Compound & Symmetry & System & Functional & Remark & Result \\
\hline
Mg4SiGe3 & Amm2 & - & PBEsol & doubtful: it includes the strain energy of another functional's geometry & energy of formation 0.0 eV per atom \\
rhombohedral CoMn$_3$Si$_4$ & R3 & -1% uniaxial strain parallel to [0001] & vdW-DF-cx & - & net moment 0.2 μB per atom \\